Simulation summary

* monoclinic Li2Mg2GeO5 (space group P21, monoclinic): r2SCAN D_calc 3.23 g/cc, formation energy with respect to competing phases 40 meV atom⁻¹, E_coh 4.91 eV per atom
* Tb3Hf2B10 (space group P6/mmm): PBE D_calc 9.26 g/cc, formation energy with respect to competing phases 5 meV atom⁻¹, density of states at the Fermi energy 0.25 per eV per atom
* LaCdZn3 (space group Cmcm): r2SCAN D_calc 7.12 g/cc, formation energy with respect to competing phases 13 meV atom⁻¹, E_coh 2.23 eV per atom, density of states at the Fermi energy 0.46 per eV per atom
* tetragonal CoZnAl2 (space group P4/mmm, tetragonal): r2SCAN D_calc 5.70 g/cc, formation energy with respect to competing phases 94 meV atom⁻¹, E_coh 3.58 eV per atom, density of states at the Fermi energy 0.23 per eV per atom
* rhombohedral TlScTe2 (space group R-3m, rhombohedral): PBE D_calc 6.52 g/cc, formation energy with respect to competing phases -45 meV atom⁻¹, E_coh 3.67 eV per atom
* monoclinic CaPb2TeO6 (space group P21/c, monoclinic): PBE D_calc 7.55 g/cc, formation energy with respect to competing phases 0 meV atom⁻¹, E_coh 4.43 eV per atom [measured: CaPb2TeO6 (monoclinic): density = 7.888 g/cm³ (X-ray density)]
* orthorhombic Ba4Ir5Cd (space group Pmmm, orthorhombic): r2SCAN D_calc 10.56 g/cc, E_coh 4.70 eV per atom, density of states at the Fermi energy 0.51 per eV per atom
* CeNiIr4 (space group R3m): r2SCAN D_calc 16.53 g/cc, formation energy with respect to competing phases 288 meV atom⁻¹, E_coh 6.36 eV per atom, density of states at the Fermi energy 0.79 per eV per atom
* monoclinic GeH3AsO6 (space group Pc, monoclinic): r2SCAN+rVV10 D_calc 4.82 g/cc, formation energy with respect to competing phases 70 meV atom⁻¹, E_coh 4.14 eV per atom
* rhombohedral AlMoO3 (space group R32, rhombohedral): r2SCAN+U D_calc 5.49 g/cc
* trigonal Sb2O3 (space group P-3m1, trigonal): PBE D_calc 3.82 g/cc, formation energy with respect to competing phases 18 meV atom⁻¹, E_coh 4.22 eV per atom [measured: Sb2O3 (phase not stated): cohesive energy = 4.0547 eV per atom (0 K); Sb2O3 (valentinite, Pccn): density = 5.67 g/cm³]
* tetragonal Li3CuO2 (space group P42/mcm, tetragonal): r2SCAN D_calc 3.50 g/cc, formation energy with respect to competing phases 29 meV atom⁻¹, E_coh 4.00 eV per atom
* hexagonal LiFe3Co3P4 (space group P-6m2, hexagonal): r2SCAN D_calc 6.26 g/cc, E_coh 4.44 eV per atom, density of states at the Fermi energy 0.232 per eV per atom
* cubic Cs2InAsBr6 (space group Fm-3m, cubic): r2SCAN+rVV10 D_calc 4.44 g/cc, formation energy with respect to competing phases 144 meV atom⁻¹, E_coh 2.83 eV per atom, density of states at the Fermi energy 0.00 per eV per atom
* monoclinic FeClF (space group P21, monoclinic): r2SCAN+U D_calc 3.75 g/cc
* orthorhombic Na5AgPdF8 (space group Immm, orthorhombic): r2SCAN D_calc 4.02 g/cc, formation energy with respect to competing phases 52 meV atom⁻¹, E_coh 3.67 eV per atom
* tetragonal SrOs4B4 (space group P42/n, tetragonal): PBE D_calc 12.61 g/cc, E_coh 6.92 eV per atom, density of states at the Fermi energy 0.84 per eV per atom
* rhombohedral UHfN2 (space group R-3m, rhombohedral): HSE06 D_calc 14.22 g/cc
* IF5 (space group I4): r2SCAN+rVV10 D_calc 4.25 g/cc, formation energy with respect to competing phases 5 meV atom⁻¹, E_coh 2.71 eV per atom [measured: IF5 (C2/c): density = 3.678 g/cm³ (273.15 K)]
* ThFe2Si2 (space group I4/mmm): PBE D_calc 8.45 g/cc, formation energy with respect to competing phases -86 meV atom⁻¹, E_coh 5.75 eV per atom, density of states at the Fermi energy 0.70 per eV per atom
* tetragonal Hf5GaTe2 (space group I4/mcm, tetragonal): PBE D_calc 12.14 g/cc, formation energy with respect to competing phases 80 meV atom⁻¹, E_coh 5.38 eV per atom, density of states at the Fermi energy 0.72 per eV per atom
* monoclinic Na3CuFe2O6 (space group C2/m, monoclinic): r2SCAN+U D_calc 4.51 g/cc, formation energy with respect to competing phases 21 meV atom⁻¹
* Pt: r2SCAN D_calc 21.19 g/cc, formation energy with respect to competing phases 2 meV atom⁻¹, E_coh 5.68 eV per atom [measured: density = 21.5 g/cm³ (cubic, 298 K), cohesive energy = 5.84 eV per atom (tabulated as surface binding energy, taken equal to cohesive energy)]
* monoclinic Cr3O2F5 (space group C2/c, monoclinic): r2SCAN+U D_calc 4.40 g/cc, formation energy with respect to competing phases 106 meV atom⁻¹